Simulation summary

Task: estimate the DFT-LDA result for rutile TiO2 in P42/mnm (at 7.5 GPa).
Answer: H − H(P21/c) 58.74 meV per atom